First-principles data

1. C3Ga5N (space group P63mc): M11-L conduction-band effective mass 0.16 mₑ
2. BeCl3Cs (space group Cmc21): r²SCAN conduction-band effective mass 0.44 mₑ